Relaxed structures from a DFT study of interstitial Mo in Bi3SbTe6 (R-3m)

They can include metastable forms and reference structures, such as a clean host or a free molecule. Learned potentials proposed many of the starting structures, and made any amorphous part.

A periodic cell (Bi18MoSb6Te36, charge +4, atomic moments summing to 1.9 μB), relaxed in r2SCAN+rVV10:
61
Lattice="-4.3691 -2.5225 -10.4233 8.7383 5.045 -10.4233 0 -15.1351 0" pbc="T T T"
Bi 4.47 -0.064 -18.834
Sb 4.319 -7.524 -18.748
Te 2.056 1.184 -17.2
Te 4.317 -10.014 -17.06
Te 2.221 -6.284 -17.074
Te 4.396 -2.532 -17.051
Te 4.424 2.555 -14.281
Te 2.249 -8.791 -14.214
Te 6.516 -8.75 -14.214
Te -0.005 -5.076 -14.236
Te 4.332 -5.07 -14.206
Te 6.622 -1.222 -14.213
Te 0.016 -12.789 -14.067
Te 2.039 -1.165 -14.067
Bi -2.264 -11.366 -12.452
Bi 2.329 -11.309 -12.46
Bi 0.032 -7.625 -12.485
Sb 4.359 -7.508 -12.528
Bi 2.131 -3.841 -12.453
Bi 6.52 -3.727 -12.485
Bi 4.479 0.102 -12.459
Bi 6.617 3.82 -12.528
Bi -2.173 -3.902 -12.45
Sb 0.004 -15.131 -12.144
Te 4.384 -10.067 -10.507
Te 6.587 1.262 -10.507
Te 0.019 -10.127 -10.431
Te -2.179 -6.308 -10.426
Te 2.184 -6.307 -10.426
Te 6.551 -6.302 -10.426
Te 4.347 -2.487 -10.427
Te 2.181 1.26 -10.411
Te -2.214 -13.873 -10.338
Te -0.014 -2.546 -10.339
Sb 4.368 2.523 -8.66
Bi -0.106 -12.71 -8.377
Bi -2.154 -8.886 -8.374
Bi 2.243 -8.76 -8.419
Bi 6.547 -8.713 -8.411
Bi 4.332 -4.991 -8.369
Bi 2.051 -1.304 -8.379
Bi 6.634 -1.244 -8.415
Sb 0.013 -5.109 -8.325
Bi -2.239 -1.292 -8.313
Te 2.314 -11.431 -6.762
Te 4.36 0.151 -6.757
Te 0.036 -7.543 -6.655
Te -2.26 -11.378 -6.633
Te 4.375 -7.542 -6.623
Te -2.143 -3.865 -6.636
Te 2.119 -3.832 -6.633
Te -0.048 -0.031 -6.563
Mo 4.366 -12.612 -5.226
Te -0.03 -10.08 -3.812
Te 2.148 -6.331 -3.786
Te 0.048 -2.593 -3.796
Te 2.334 1.346 -3.638
Sb 0.05 -5.081 -2.102
Bi -0.099 -12.543 -2.022
Te -0.001 -7.566 -0.004
Te 0.005 0.004 -0.005

A periodic cell (Bi18MoSb6Te36, charge +2, atomic moments summing to 1.8 μB), relaxed in r2SCAN+rVV10:
61
Lattice="-4.3691 -2.5225 -10.4233 8.7383 5.045 -10.4233 0 -15.1351 0" pbc="T T T"
Sb 4.339 -7.547 -18.8
Bi 4.426 -0.047 -18.824
Te 4.348 -10.011 -17.084
Te 2.23 -6.3 -17.124
Te 4.381 -2.522 -17.062
Te 2.253 -13.833 -17.008
Te 0.024 -12.775 -14.154
Te 2.257 -8.81 -14.183
Te 6.519 -8.765 -14.202
Te -0.009 -5.106 -14.228
Te 4.337 -5.081 -14.199
Te 2.055 -1.157 -14.154
Te 6.605 -1.206 -14.181
Te 4.452 2.571 -14.248
Bi -2.255 -11.355 -12.496
Bi 6.629 -11.306 -12.488
Bi 0.007 -7.633 -12.476
Bi -2.155 -3.834 -12.488
Bi 2.148 -3.842 -12.5
Bi 6.501 -3.743 -12.474
Bi 2.324 -11.323 -12.45
Sb 4.377 -7.571 -12.444
Bi 4.463 0.106 -12.448
Sb 0.073 0.042 -12.225
Te 4.387 -10.071 -10.489
Te 6.58 1.268 -10.49
Te -2.195 -13.867 -10.374
Te 0.012 -10.131 -10.432
Te -2.188 -6.297 -10.442
Te 2.187 -6.309 -10.45
Te 6.561 -6.314 -10.441
Te -4.346 -2.509 -10.436
Te 0.001 -2.535 -10.376
Te 4.34 -2.491 -10.43
Te 2.168 1.251 -10.417
Bi -0.089 -12.7 -8.397
Bi -2.176 -8.856 -8.409
Bi 2.231 -8.788 -8.434
Bi 6.54 -8.755 -8.397
Sb 0.001 -5.082 -8.383
Bi 4.35 -5.024 -8.408
Bi -2.209 -1.277 -8.357
Bi 2.066 -1.296 -8.397
Bi 6.613 -1.241 -8.434
Sb 4.297 2.481 -8.185
Te -2.261 -11.376 -6.673
Te 0.029 -7.53 -6.704
Te -2.128 -3.845 -6.664
Te 2.119 -3.842 -6.677
Te 2.108 -11.317 -6.571
Te 4.372 -7.557 -6.637
Te 4.36 -0.082 -6.572
Te -0.036 -0.023 -6.581
Mo 4.371 2.524 -5.418
Te -0.06 -10.066 -3.802
Te 2.133 -6.319 -3.774
Te 0.035 -2.584 -3.779
Te 2.274 1.311 -3.79
Bi -0.028 -12.562 -2.063
Sb 0.001 -5.036 -2.019
Te -0.002 -7.564 -0.025

A periodic cell (Bi18MoSb6Te36, charge +2, atomic moments summing to 3.3 μB), relaxed in r2SCAN+rVV10 with forces of up to 0.10 eV/Å left:
61
Lattice="-4.3691 -2.5225 -10.4233 8.7383 5.045 -10.4233 0 -15.1351 0" pbc="T T T"
Sb 4.349 -7.563 -18.775
Bi 4.431 -0.071 -18.848
Te 2.118 -13.907 -17.144
Te 4.35 -10.022 -17.076
Te 2.243 -6.306 -17.1
Te 4.391 -2.536 -17.057
Te 4.404 -12.59 -14.255
Te 2.25 -8.808 -14.194
Te 6.506 -8.775 -14.192
Te 0.003 -5.078 -14.223
Te 4.343 -5.092 -14.175
Te 6.604 -1.214 -14.194
Te 0.005 -12.715 -14.138
Te 2.101 -1.207 -14.141
Bi 2.273 -11.335 -12.457
Bi 6.592 -11.327 -12.496
Bi 0.033 -7.611 -12.486
Sb 4.371 -7.545 -12.475
Bi 6.536 -3.733 -12.487
Bi 4.427 0.071 -12.457
Bi -2.244 -11.342 -12.433
Bi -2.155 -3.877 -12.437
Bi 2.163 -3.84 -12.435
Sb 0.014 0.007 -12.264
Te 4.378 -10.073 -10.453
Te 6.572 1.262 -10.453
Te -2.203 -13.874 -10.39
Te 0.017 -10.119 -10.427
Te -2.177 -6.313 -10.426
Te 2.187 -6.302 -10.428
Te 6.55 -6.297 -10.428
Te -4.363 -2.518 -10.427
Te -0.007 -2.541 -10.388
Te 4.355 -2.493 -10.427
Te 2.188 1.262 -10.414
Sb 4.35 2.511 -8.545
Bi -0.065 -12.685 -8.399
Bi -2.169 -8.875 -8.367
Bi 2.208 -8.764 -8.432
Bi 6.522 -8.736 -8.422
Bi 4.338 -5.007 -8.366
Bi 2.093 -1.281 -8.397
Bi 6.623 -1.271 -8.434
Sb -0.005 -5.069 -8.349
Bi -2.215 -1.28 -8.348
Te -2.237 -11.392 -6.651
Te 2.24 -11.384 -6.705
Te 0.027 -7.522 -6.673
Te -2.138 -3.838 -6.655
Te 2.125 -3.809 -6.65
Te 4.373 0.066 -6.703
Te 4.366 -7.539 -6.631
Te -0.025 -0.016 -6.591
Mo 4.366 2.522 -5.263
Te -0.022 -10.072 -3.799
Te 2.126 -6.305 -3.751
Te 0.019 -2.589 -3.77
Te 2.285 1.318 -3.695
Sb 0.018 -5.052 -2.052
Bi -0.066 -12.541 -2.013
Te 0.005 -7.567 -0.005

A periodic cell (Bi18MoSb6Te36), relaxed in r2SCAN+rVV10 with forces of up to 0.11 eV/Å left:
61
Lattice="-4.3691 -2.5225 -10.4233 8.7383 5.045 -10.4233 0 -15.1351 0" pbc="T T T"
Sb 4.346 -7.565 -18.809
Bi 4.376 -0.019 -18.8
Te 4.341 -10.022 -17.086
Te 2.204 -6.308 -17.099
Te 2.248 -13.835 -16.971
Te 4.367 -2.512 -17.045
Te 0.039 -12.853 -14.185
Te 4.44 -12.57 -14.233
Te 2.261 -8.805 -14.18
Te 6.522 -8.754 -14.204
Te -0.017 -5.106 -14.234
Te 4.334 -5.056 -14.23
Te 6.609 -1.207 -14.181
Te 1.993 -1.111 -14.183
Bi -2.224 -11.374 -12.526
Bi -0.003 -7.616 -12.48
Bi -2.145 -3.798 -12.49
Bi 2.147 -3.808 -12.526
Bi 6.508 -3.762 -12.478
Bi 6.623 3.824 -12.492
Bi 2.297 -11.329 -12.445
Sb 4.386 -7.555 -12.438
Bi 4.442 0.087 -12.444
Sb 0.066 0.038 -12.239
Te 4.381 -10.049 -10.522
Te -2.183 -6.298 -10.452
Te 2.192 -6.287 -10.464
Te 6.564 -6.31 -10.453
Te 6.597 1.251 -10.523
Te 2.175 -13.877 -10.387
Te 0.01 -10.14 -10.43
Te -4.347 -2.51 -10.432
Te 4.331 -2.488 -10.43
Te -2.227 -13.856 -10.342
Te -0.004 -2.569 -10.343
Bi -0.05 -12.66 -8.384
Bi -2.19 -8.848 -8.397
Bi 2.213 -8.791 -8.407
Bi 6.542 -8.813 -8.377
Sb -0.009 -5.07 -8.39
Bi 4.349 -5.041 -8.397
Bi -2.185 -1.264 -8.364
Bi 2.117 -1.281 -8.387
Bi 6.6 -1.256 -8.409
Sb 4.321 2.493 -8.147
Te -2.281 -11.371 -6.668
Te 0.009 -7.549 -6.676
Te 2.115 -3.857 -6.672
Te -2.138 -3.846 -6.665
Te 2.103 -11.304 -6.571
Te 4.377 -7.574 -6.621
Te 4.367 -0.092 -6.574
Te -0.008 -0.006 -6.583
Mo 4.345 2.509 -5.464
Te -0.066 -10.07 -3.812
Te 2.156 -6.331 -3.803
Te 0.05 -2.583 -3.784
Te 2.318 1.334 -3.808
Bi 0.009 -12.571 -2.069
Sb 0.015 -5.033 -2.018
Te 0.02 -7.571 -0.041

A periodic cell (Bi18MoSb6Te36, atomic moments summing to 1.7 μB), relaxed in r2SCAN+rVV10 with forces of up to 0.10 eV/Å left:
61
Lattice="-4.3691 -2.5225 -10.4233 8.7383 5.045 -10.4233 0 -15.1351 0" pbc="T T T"
Sb 4.355 -7.576 -18.807
Bi 4.379 -0.051 -18.83
Te 4.347 -10.016 -17.09
Te 2.233 -6.306 -17.121
Te 4.385 -2.528 -17.061
Te 2.218 -13.851 -17.014
Te 0.003 -12.759 -14.208
Te 4.426 -12.577 -14.23
Te 2.253 -8.807 -14.185
Te 6.522 -8.769 -14.187
Te -0.001 -5.107 -14.216
Te 4.338 -5.077 -14.199
Te 2.061 -1.185 -14.208
Te 6.606 -1.212 -14.185
Bi -2.242 -11.335 -12.465
Bi 2.255 -11.341 -12.467
Bi 0.002 -7.624 -12.486
Bi -2.141 -3.808 -12.478
Bi 2.172 -3.841 -12.467
Bi 6.506 -3.752 -12.483
Bi 4.413 0.059 -12.466
Bi 6.605 3.814 -12.47
Sb 4.385 -7.591 -12.423
Sb 0.082 0.047 -12.3
Te 4.384 -10.061 -10.484
Te 2.192 -6.298 -10.453
Te 6.586 1.26 -10.485
Te -2.189 -13.872 -10.372
Te 0.02 -10.137 -10.425
Te -2.179 -6.295 -10.442
Te 6.566 -6.306 -10.443
Te -4.347 -2.509 -10.436
Te -0.001 -2.529 -10.37
Te 4.34 -2.48 -10.425
Te 2.162 1.25 -10.433
Bi -0.047 -12.656 -8.391
Bi -2.179 -8.851 -8.397
Bi 2.207 -8.783 -8.435
Bi 6.515 -8.792 -8.405
Sb -0.014 -5.055 -8.384
Bi 4.351 -5.03 -8.398
Bi -2.195 -1.268 -8.363
Bi 2.122 -1.281 -8.392
Bi 6.603 -1.266 -8.437
Sb 4.306 2.486 -8.157
Te -2.255 -11.369 -6.667
Te 0.027 -7.526 -6.695
Te -2.135 -3.843 -6.67
Te 2.134 -3.838 -6.668
Te 2.114 -11.289 -6.555
Te 4.374 -7.551 -6.637
Te 4.384 -0.092 -6.558
Te -0.014 -0.01 -6.598
Mo 4.355 2.514 -5.413
Te -0.059 -10.056 -3.792
Te 2.141 -6.323 -3.776
Te 0.037 -2.578 -3.764
Te 2.282 1.316 -3.812
Bi 0 -12.562 -2.057
Sb -0.013 -5.019 -2.001
Te 0.012 -7.564 -0.029

A periodic cell (Bi18MoSb6Te36, atomic moments summing to 3.3 μB), relaxed in r2SCAN+rVV10:
61
Lattice="-4.3691 -2.5225 -10.4233 8.7383 5.045 -10.4233 0 -15.1351 0" pbc="T T T"
Sb 4.365 -7.579 -18.817
Bi 4.39 -0.055 -18.846
Te 4.364 -10.016 -17.108
Te 2.252 -6.328 -17.123
Te 4.377 -2.529 -17.048
Te 2.243 1.295 -17.032
Te 0.001 -12.72 -14.192
Te 4.421 -12.581 -14.227
Te 2.251 -8.813 -14.176
Te 6.509 -8.781 -14.173
Te 0.001 -5.089 -14.226
Te 4.353 -5.093 -14.189
Te 2.09 -1.208 -14.194
Te 6.6 -1.207 -14.175
Bi -2.223 -11.323 -12.469
Bi 2.253 -11.344 -12.457
Bi 0.005 -7.604 -12.49
Bi -2.152 -3.81 -12.47
Bi 2.191 -3.833 -12.472
Bi 6.525 -3.76 -12.492
Bi 4.406 0.057 -12.458
Bi 6.593 3.807 -12.454
Sb 4.388 -7.602 -12.413
Sb 0.056 0.032 -12.326
Te 4.372 -10.058 -10.461
Te 6.581 1.249 -10.464
Te -2.183 -13.867 -10.408
Te 2.154 -13.889 -10.443
Te 0.009 -10.116 -10.424
Te -2.183 -6.303 -10.428
Te 2.189 -6.306 -10.434
Te 6.557 -6.305 -10.431
Te -4.355 -2.514 -10.427
Te 0.009 -2.528 -10.411
Te 4.352 -2.502 -10.425
Bi -0.051 -12.657 -8.386
Bi -2.189 -8.836 -8.391
Bi 2.189 -8.763 -8.439
Bi 6.519 -8.781 -8.419
Sb -0.012 -5.042 -8.394
Bi 4.361 -5.045 -8.392
Bi -2.19 -1.267 -8.385
Bi 2.122 -1.281 -8.387
Bi 6.612 -1.289 -8.439
Sb 4.327 2.498 -8.171
Te -2.247 -11.378 -6.67
Te 0.015 -7.496 -6.7
Te -2.129 -3.829 -6.687
Te 2.131 -3.824 -6.672
Te 2.11 -11.292 -6.588
Te 4.366 -7.558 -6.623
Te 4.382 -0.092 -6.585
Te -0.022 -0.015 -6.599
Mo 4.355 -12.619 -5.394
Te -0.033 -10.068 -3.802
Te 2.134 -6.297 -3.762
Te 0.015 -2.586 -3.751
Te 2.243 1.293 -3.802
Bi -0.003 -12.572 -2.046
Sb -0.02 -5.01 -1.988
Te 0.002 -7.563 -0.012

A periodic cell (Bi18MoSb6Te36, charge -2), relaxed in r2SCAN+rVV10:
61
Lattice="-4.3691 -2.5225 -10.4233 8.7383 5.045 -10.4233 0 -15.1351 0" pbc="T T T"
Sb 4.376 -7.609 -18.779
Bi 4.281 -0.052 -18.843
Te 4.354 -10.023 -17.083
Te 2.248 -6.305 -17.054
Te 4.408 -2.501 -16.999
Te 2.179 1.258 -16.995
Te -0.01 -12.91 -14.326
Te 1.917 -1.121 -14.326
Te 4.403 -12.591 -14.196
Te 2.27 -8.811 -14.159
Te 6.518 -8.766 -14.176
Te 0.024 -5.085 -14.215
Te 4.375 -5.045 -14.191
Te 6.609 -1.195 -14.162
Bi 2.194 -11.366 -12.497
Bi -2.162 -11.339 -12.499
Bi 0.024 -7.586 -12.461
Bi -2.134 -3.789 -12.494
Bi 2.206 -3.77 -12.503
Bi 6.549 -3.753 -12.464
Bi 4.36 0.016 -12.498
Bi 6.587 3.801 -12.455
Sb 4.411 -7.579 -12.38
Sb 0.024 -15.118 -12.343
Te 4.363 -10.057 -10.473
Te 2.113 1.219 -10.462
Te 6.579 1.238 -10.472
Te -2.228 -13.855 -10.359
Te -4.297 -10.083 -10.445
Te 0.044 -10.104 -10.385
Te -2.166 -6.275 -10.429
Te 6.592 -6.303 -10.428
Te 2.228 -6.244 -10.445
Te -0.006 -2.571 -10.362
Te -4.351 -2.514 -10.423
Te 4.378 -2.479 -10.386
Bi -0.053 -12.646 -8.408
Bi 6.465 -8.88 -8.42
Bi -2.161 -8.827 -8.358
Bi 2.226 -8.711 -8.393
Sb -0.034 -5.019 -8.359
Bi 4.382 -5.026 -8.357
Bi -2.192 -1.265 -8.353
Bi 2.129 -1.291 -8.408
Bi 6.675 -1.286 -8.392
Sb 4.231 2.441 -8.27
Te -2.135 -3.832 -6.664
Te -2.232 -11.355 -6.645
Te 2.102 -11.294 -6.629
Te 0.035 -7.514 -6.633
Te 4.408 -7.544 -6.575
Te 2.156 -3.823 -6.647
Te 4.38 -0.096 -6.629
Te 0.001 -0.001 -6.594
Mo 4.239 -12.684 -5.546
Te 2.261 1.306 -3.899
Te -0.02 -10.05 -3.79
Te 2.187 -6.302 -3.766
Te 0.036 -2.583 -3.759
Bi 0.023 -12.567 -2.067
Sb 0.009 -5.001 -1.961

A periodic cell (Bi18MoSb6Te36, charge -2, atomic moments summing to 1.7 μB), relaxed in r2SCAN+rVV10:
61
Lattice="-4.3691 -2.5225 -10.4233 8.7383 5.045 -10.4233 0 -15.1351 0" pbc="T T T"
Sb 4.372 -7.59 -18.804
Bi 4.322 -0.028 -18.829
Te 4.353 -10.025 -17.105
Te 2.231 -6.32 -17.064
Te 2.195 -13.865 -16.985
Te 4.371 -2.507 -17.012
Te 0.029 -12.841 -14.279
Te 2.005 -1.123 -14.281
Te 4.414 -12.583 -14.212
Te 2.262 -8.81 -14.175
Te 6.512 -8.767 -14.174
Te 0.015 -5.089 -14.221
Te 4.362 -5.065 -14.2
Te 6.608 -1.205 -14.177
Bi 2.222 -11.354 -12.469
Bi -2.176 -11.342 -12.488
Bi 0.011 -7.588 -12.477
Bi -2.143 -3.774 -12.49
Bi 2.196 -3.781 -12.487
Bi 6.542 -3.765 -12.479
Bi 4.387 0.035 -12.471
Bi 6.591 3.804 -12.454
Sb 4.401 -7.573 -12.396
Sb 0.046 0.025 -12.354
Te -4.32 -10.088 -10.451
Te 4.361 -10.054 -10.484
Te 2.211 -6.266 -10.451
Te 6.583 1.236 -10.481
Te -2.219 -13.848 -10.367
Te 0.02 -10.121 -10.4
Te -2.173 -6.289 -10.434
Te 6.574 -6.304 -10.435
Te 0.004 -2.564 -10.365
Te -4.351 -2.511 -10.429
Te 4.352 -2.488 -10.402
Te 2.129 1.228 -10.437
Bi -0.042 -12.639 -8.383
Bi 6.506 -8.853 -8.407
Bi -2.184 -8.816 -8.358
Bi 2.196 -8.739 -8.419
Bi 4.381 -5.051 -8.359
Sb -0.018 -5.028 -8.379
Bi -2.179 -1.259 -8.383
Bi 2.139 -1.284 -8.383
Bi 6.636 -1.299 -8.418
Sb 4.266 2.461 -8.212
Te -2.141 -3.831 -6.682
Te -2.256 -11.361 -6.647
Te 2.101 -11.273 -6.593
Te 4.383 -7.572 -6.589
Te 0.014 -7.519 -6.646
Te 2.145 -3.84 -6.648
Te 4.392 -0.115 -6.592
Te -0.014 -0.008 -6.584
Mo 4.284 2.472 -5.493
Te 2.264 1.308 -3.917
Te -0.028 -10.055 -3.802
Te 2.163 -6.303 -3.776
Te 0.036 -2.585 -3.754
Bi 0.028 -12.581 -2.068
Sb 0.008 -5.013 -1.974

A periodic cell (Bi18MoSb6Te36, charge -2, atomic moments summing to 3 μB), relaxed in r2SCAN+rVV10 with forces of up to 0.12 eV/Å left:
61
Lattice="-4.3691 -2.5225 -10.4233 8.7383 5.045 -10.4233 0 -15.1351 0" pbc="T T T"
Sb 4.356 -7.591 -18.819
Bi 4.357 -0.024 -18.801
Te 4.354 -10.001 -17.085
Te 2.246 -6.315 -17.093
Te 2.248 -13.833 -16.959
Te 4.364 -2.532 -17.023
Te 0 -12.733 -14.261
Te 2.078 -1.208 -14.26
Te 4.429 -12.575 -14.238
Te 2.245 -8.8 -14.186
Te 6.503 -8.774 -14.17
Te 0.001 -5.086 -14.239
Te 4.348 -5.075 -14.193
Te 6.607 -1.224 -14.187
Bi -2.221 -11.336 -12.453
Bi 2.237 -11.347 -12.478
Bi -0.004 -7.584 -12.492
Bi -2.171 -3.771 -12.498
Bi 2.18 -3.826 -12.45
Bi 6.538 -3.779 -12.49
Bi 4.398 0.044 -12.479
Bi 6.589 -11.329 -12.441
Sb 4.393 -7.586 -12.403
Sb 0.086 0.048 -12.373
Te 2.131 -13.903 -10.478
Te 4.372 -10.064 -10.461
Te 6.579 1.252 -10.463
Te -2.185 -13.878 -10.383
Te -4.346 -10.088 -10.444
Te 0.015 -10.128 -10.421
Te -2.186 -6.289 -10.434
Te 2.195 -6.287 -10.441
Te 6.568 -6.316 -10.436
Te -4.35 -2.512 -10.411
Te -0.005 -2.523 -10.382
Te 4.344 -2.49 -10.419
Bi -0.046 -12.645 -8.379
Bi -2.185 -8.809 -8.374
Bi 2.19 -8.774 -8.439
Bi 6.528 -8.827 -8.38
Bi 4.387 -5.056 -8.374
Sb -0.026 -5.044 -8.39
Bi -2.193 -1.266 -8.376
Bi 2.134 -1.283 -8.379
Bi 6.604 -1.283 -8.441
Sb 4.258 2.454 -8.204
Te -2.249 -11.363 -6.657
Te 0.021 -7.513 -6.668
Te -2.117 -3.84 -6.66
Te 2.145 -3.83 -6.655
Te 2.109 -11.279 -6.559
Te 4.361 -7.567 -6.601
Te 4.394 -0.104 -6.558
Te -0.012 -0.006 -6.578
Mo 4.361 2.517 -5.458
Te 2.275 1.312 -3.914
Te -0.034 -10.066 -3.818
Te 2.148 -6.312 -3.771
Te 0.018 -2.59 -3.751
Bi 0.02 -12.605 -2.076
Sb -0.006 -5.012 -1.984

A periodic cell (Bi18MoSb6Te36, charge -4), relaxed in r2SCAN+rVV10:
61
Lattice="-4.3691 -2.5225 -10.4233 8.7383 5.045 -10.4233 0 -15.1351 0" pbc="T T T"
Sb 4.451 -7.594 -18.792
Bi 4.184 -0.036 -18.831
Te 4.323 -10.022 -17.109
Te 2.253 -6.262 -17.074
Te 4.459 -2.521 -17.036
Te 2.075 1.199 -16.966
Te -0.034 -12.766 -14.427
Te 2.033 -1.218 -14.428
Te 4.501 2.599 -14.353
Te 2.283 -8.693 -14.217
Te 6.534 -8.736 -14.181
Te 4.384 -5.013 -14.17
Te 6.717 -1.242 -14.219
Te 0.033 -5.156 -14.115
Bi 2.265 -11.36 -12.64
Sb -0.035 -0.019 -12.631
Bi 4.4 0.074 -12.641
Bi 6.609 3.814 -12.491
Bi -2.154 -11.341 -12.429
Bi 0.025 -7.637 -12.378
Sb 4.424 -7.577 -12.398
Bi -2.101 -3.77 -12.422
Bi 2.205 -3.766 -12.43
Bi 6.504 -3.728 -12.376
Te 2.038 1.177 -10.999
Te 4.354 -10.101 -10.529
Te 6.537 1.252 -10.531
Te -2.138 -13.863 -10.352
Te 0.128 -10.226 -10.36
Te -4.29 -10.056 -10.421
Te -2.167 -6.28 -10.426
Te 2.253 -6.257 -10.419
Te 6.585 -6.303 -10.422
Te -4.363 -2.52 -10.418
Te 0.029 -2.49 -10.352
Te 4.312 -2.346 -10.361
Bi 6.432 -8.97 -8.408
Bi -2.092 -8.878 -8.363
Bi 2.259 -8.751 -8.376
Sb 0.02 -4.964 -8.369
Bi 4.371 -4.94 -8.36
Bi 6.658 -1.237 -8.379
Bi 0.337 -12.732 -8.27
Bi -2.195 -1.266 -8.343
Bi 2.248 -0.91 -8.271
Sb 3.489 2.014 -8.188
Te -2.205 -11.397 -6.669
Te 0.074 -7.531 -6.654
Te -2.15 -3.859 -6.69
Te 2.134 -3.778 -6.663
Te 4.417 -7.492 -6.611
Te -0.097 -0.057 -6.421
Te 2.066 -11.122 -6.286
Te 4.507 -0.218 -6.29
Mo 4.143 2.392 -5.533
Te 2.066 -13.935 -4.027
Te 0.069 -2.585 -3.765
Te -0.076 -10.003 -3.688
Te 2.219 -6.307 -3.747
Bi 0.052 -12.544 -1.994
Sb 0.016 -4.991 -1.978

A periodic cell (Bi18MoSb6Te36, charge -4, atomic moments summing to 1.6 μB), relaxed in r2SCAN+rVV10:
61
Lattice="-4.3691 -2.5225 -10.4233 8.7383 5.045 -10.4233 0 -15.1351 0" pbc="T T T"
Sb 4.449 -7.591 -18.822
Bi 4.229 -0.022 -18.817
Te 4.34 -10.028 -17.121
Te 2.26 -6.282 -17.093
Te 4.433 -2.532 -17.04
Te 2.121 1.222 -16.94
Te -0.015 -12.735 -14.406
Te 2.07 -1.213 -14.398
Te 4.505 2.602 -14.35
Te 2.271 -8.676 -14.23
Te 6.535 -8.729 -14.186
Te 4.377 -5.032 -14.188
Te 6.726 -1.26 -14.229
Te 0.038 -5.18 -14.148
Sb 0.01 -15.126 -12.607
Bi 2.267 -11.336 -12.619
Bi 4.42 0.068 -12.616
Bi -2.189 -11.327 -12.453
Bi 2.201 -3.802 -12.451
Bi 6.614 3.819 -12.483
Bi 0.002 -7.644 -12.375
Sb 4.421 -7.592 -12.405
Bi -2.079 -3.768 -12.433
Bi 6.489 -3.745 -12.376
Te 2.055 -13.943 -10.971
Te 4.359 -10.116 -10.525
Te 6.525 1.266 -10.524
Te -2.125 -13.853 -10.366
Te 0.114 -10.237 -10.373
Te -4.324 -10.066 -10.411
Te -2.179 -6.283 -10.423
Te 2.229 -6.28 -10.411
Te 6.578 -6.312 -10.424
Te -4.351 -2.513 -10.43
Te 0.047 -2.484 -10.366
Te 4.295 -2.349 -10.373
Bi -2.119 -8.878 -8.364
Bi 6.466 -8.943 -8.396
Bi 2.231 -8.778 -8.385
Sb 0.018 -4.968 -8.4
Bi 4.36 -4.961 -8.365
Bi -2.171 -1.254 -8.377
Bi 6.617 -1.253 -8.384
Bi 0.37 -12.712 -8.241
Bi 2.281 -0.888 -8.24
Sb 3.524 2.033 -8.164
Te -2.221 -11.406 -6.663
Te 0.066 -7.521 -6.67
Te -2.147 -3.839 -6.696
Te 2.118 -3.793 -6.665
Te 4.401 -7.505 -6.619
Te -0.12 -15.198 -6.441
Te 2.005 -11.103 -6.223
Te 4.492 -0.284 -6.22
Mo 4.171 2.408 -5.534
Te 2.076 -13.933 -4.012
Te 2.199 -6.301 -3.764
Te 0.075 -2.588 -3.765
Te -0.095 -9.99 -3.726
Bi 0.065 -12.529 -2.008
Sb 0 -4.988 -1.984

A periodic cell (Bi18MoSb6Te36, charge -4, atomic moments summing to 3.2 μB), relaxed in r2SCAN+rVV10:
61
Lattice="-4.3691 -2.5225 -10.4233 8.7383 5.045 -10.4233 0 -15.1351 0" pbc="T T T"
Te 4.378 -5.005 -20.811
Sb 4.457 -7.559 -18.792
Bi 4.277 -0.039 -18.835
Te 4.361 -10.009 -17.121
Te 2.265 -6.286 -17.129
Te 2.128 1.229 -17.065
Te 4.423 -2.527 -17.028
Te -0.039 -12.71 -14.361
Te 2.081 -1.244 -14.361
Te 4.486 2.589 -14.39
Te 2.269 -8.651 -14.259
Te 6.75 -1.276 -14.256
Te 6.522 -8.743 -14.188
Te 4.375 -5.054 -14.155
Te 0.027 -5.182 -14.108
Bi 2.268 -11.321 -12.659
Bi 4.434 0.059 -12.657
Sb -0.013 -0.007 -12.585
Bi 6.608 3.813 -12.492
Bi -2.188 -11.316 -12.427
Bi 0.011 -7.653 -12.373
Sb 4.429 -7.617 -12.4
Bi -2.104 -3.784 -12.399
Bi 2.211 -3.804 -12.43
Bi 6.483 -3.731 -12.371
Te 2.095 -13.924 -11.054
Te 4.367 -10.108 -10.514
Te 6.538 1.267 -10.511
Te -2.109 -13.877 -10.427
Te 0.117 -10.232 -10.36
Te -2.18 -6.312 -10.404
Te 2.222 -6.318 -10.386
Te 6.551 -6.301 -10.406
Te -4.364 -2.52 -10.421
Te 0.035 -2.455 -10.429
Te 4.301 -2.351 -10.359
Bi -2.141 -8.886 -8.362
Bi 6.476 -8.888 -8.413
Bi 2.231 -8.832 -8.363
Sb 0.048 -4.975 -8.369
Bi 4.341 -4.978 -8.363
Bi -2.136 -1.234 -8.354
Bi 6.571 -1.222 -8.363
Bi 0.486 -12.707 -8.261
Bi 2.343 -0.791 -8.261
Sb 3.527 2.037 -8.327
Te -2.237 -11.404 -6.651
Te 0.058 -7.508 -6.705
Te -2.121 -3.835 -6.696
Te 2.114 -3.805 -6.653
Te 4.395 -7.516 -6.605
Te -0.091 -0.052 -6.415
Te 1.942 -11.103 -6.16
Te 4.46 -0.332 -6.16
Mo 4.143 -12.741 -5.603
Te 2.069 1.195 -3.975
Te 0.061 -2.594 -3.767
Te -0.105 -9.998 -3.679
Te 2.182 -6.297 -3.732
Bi 0.04 -12.542 -1.974
Sb -0.011 -4.969 -1.978
